Computed values

Calculations on adsorbed AlH₂(N(CH₃)₃) on RuAl(100) with Al termination with rev-vdW-DF2 yield a net Bader charge of the adsorbate of 0.14 e, a change in work function due to adsorption of one adsorbate per 1.07 nm² of -1.32 eV and a harmonic ν_max of the adsorbate of 3050 cm-1. With HSE06, we obtain for an Ag-on-Ga substitution in GaInO₄Zn (No. 10) (ordered cation distribution, stable (not metastable) configuration for each charge state) (remark: the supercell may bias an open shell's anisotropy; not checked against measurements) a dE_f/dε_∥ ((001) biaxial strain, tension positive, charge state -1, EF = E_VBM) of -189 meV/% and a linear coefficient of E_f(ε) for uniaxial stress in the [100] direction, ε > 0 in tension, charge state -1, εF at the VBM of -35 meV/%.